AgZrSb (Pnma) by DFT (LDA) -> calculated band gap 0.00 eV
AuNi (R-3m) by MS-B86bl -> net magnetic moment μ 0.40 Bohr magnetons per atom
Cs2La2Bi2S (I4/mmm) by PET-MAD-S 1.6 (machine-learned potential) -> compression modulus 22 GPa
Zn2NiIr2OsTa2 (P-4m2) by MS0 -> D(E) averaged from about 0.2 eV below to about 0.2 eV above E_F 0.432 states/eV per atom